At the r²SCAN+SOC level, TiTaAl4 (space group No. 63) shows a density of states N(E) averaged over approximately E_F ± 0.4 eV of 0.405 states/eV per atom.
According to HSE06, BaCaMg (space group C2/m) has a density of states N(E) averaged over approximately E_F ± 0.4 eV of 0.994 states/eV per atom.
At the r²SCAN+rVV10 level, a Co substitutional on Ni in Pt7Ni (space group No. 225) (on 1 of 4 sublattice sites) shows a density of states N(E) averaged over approximately E_F ± 0.4 eV of 1.167 states/eV per atom, a spin polarization around the Fermi energy of -25.37 % and a maximum spin magnetic moment on a single atom of 2.345 μ_B.
At the r²SCAN+rVV10 level, a Pt substitutional on Ni in Y12Ni6Sn (space group No. 204) (on 1 of 12 sublattice sites) shows a density of states N(E) averaged over approximately E_F ± 0.4 eV of 0.780 states/eV per atom.
At the SOGGA11 level, Sn substituting for Nb in NbRh3 (space group Pm-3m) (11.1% Sn) shows a density of states N(E) averaged over approximately E_F ± 0.4 eV of 0.685 states/eV per atom.
According to r²SCAN+rVV10, Hf4Ni2AsP (space group No. 2) has a density of states N(E) averaged over approximately E_F ± 0.4 eV of 0.575 states/eV per atom.
According to rev-vdW-DF2, Ti3V3Pt2 (space group No. 155) has a density of states N(E) averaged over approximately E_F ± 0.4 eV of 0.913 states/eV per atom and a ΔH_mix relative to Ti3Pt (Pm-3n) and V3Pt (Pm-3n) of -23.91 meV/atom.
At the r2SCAN level, SnGe3Si10 (space group No. 160) shows a density of states N(E) averaged over approximately E_F ± 0.4 eV of 0.074 states/eV per atom.
At the r²SCAN+rVV10 level, a neutral Ca vacancy defect (13-fold site) in Ca3Cu4Si2 (space group No. 12) (27-atom supercell) shows a density of states N(E) averaged over approximately E_F ± 0.4 eV of 0.432 states/eV per atom.
At the r²SCAN+rVV10 level, Co2PtTe4 (space group Fd-3m) shows a density of states N(E) averaged over approximately E_F ± 0.4 eV of 0.399 states/eV per atom.
According to WC, an Ag substitutional on Ti in α-TiAu (on 1 of 16 sublattice sites) has a density of states N(E) averaged over approximately E_F ± 0.4 eV of 0.738 states/eV per atom.
At the r2SCAN level, a neutral In-on-Au antisite defect (site 1 of 3) in Ca2Au4InAl3 (space group No. 115) (30-atom supercell) shows a density of states N(E) averaged over approximately E_F ± 0.4 eV of 0.380 states/eV per atom.
At the SOGGA level, Hf2IrSi2 (space group No. 12) shows a density of states N(E) averaged over approximately E_F ± 0.4 eV of 0.359 states/eV per atom.
According to HSE06, a Ti substitutional on Y (17-fold site) in Y3Ag3Ga8 (space group No. 12) (on 1 of 6 sublattice sites) has a density of states N(E) averaged over approximately E_F ± 0.4 eV of 0.239 states/eV per atom, a spin polarization around the Fermi energy of 11.67 %, a total spin magnetic moment of the cell of 1.389 μ_B and a maximum spin magnetic moment on a single atom of 1.353 μ_B.
At the LDA level, Hg substituting for Ga (site 1 of 3) in Ca4MgGa3 (space group P4/mmm) (1 in 12) shows a density of states N(E) averaged over approximately E_F ± 0.4 eV of 0.510 states/eV per atom.
According to PBEsol, Ni2Zn3Ge (space group No. 227) has a density of states N(E) averaged over approximately E_F ± 0.4 eV of 0.332 states/eV per atom.
According to LDA, Bi substituting for Ge (site 2 of 9) in Sn2Ge9Si5 (space group Cm) (1 in 27) has a density of states N(E) averaged over approximately E_F ± 0.4 eV of 0.158 states/eV per atom.
According to MS-PBEl, HfNb2P (space group Cmcm) has a density of states N(E) averaged over approximately E_F ± 0.4 eV of 0.494 states/eV per atom.
According to v2-sregTM, HfCo6Si6 (space group No. 191) has a density of states N(E) averaged over approximately E_F ± 0.4 eV of 0.542 states/eV per atom.
According to HSE06, Hf3TiN (space group No. 221) has a density of states N(E) averaged over approximately E_F ± 0.4 eV of 0.705 states/eV per atom, an arithmetic mean of the Voigt and Reuss shear moduli of 98.19 GPa, a Hill Young's modulus E_H of 243.9 GPa, an elastic modulus C11 of 273.1 GPa, an elastic modulus C12 of 99.76 GPa and an elastic modulus C44 of 106.7 GPa.
At the mBEEF level, a Mg substitutional on Ag (site 2 of 4) in Ag4Cu5 (space group No. 156) (25% Mg-doped) shows a density of states N(E) averaged over approximately E_F ± 0.4 eV of 0.287 states/eV per atom.
According to PBEsol, Pt4LiCu11 (space group Amm2) (close pair) has a density of states N(E) averaged over approximately E_F ± 0.4 eV of 0.454 states/eV per atom and a pair binding energy (negative = bound) of 0.054 eV.
According to PBEsol, a Li substitutional on Ag in Sr7Ag3 (space group No. 186) (16.7% Li-doped) has a density of states N(E) averaged over approximately E_F ± 0.4 eV of 0.933 states/eV per atom.
At the LDA level, Hf3ZrS5Te3 (space group No. 156) shows a density of states N(E) averaged over approximately E_F ± 0.4 eV of 0.242 states/eV per atom.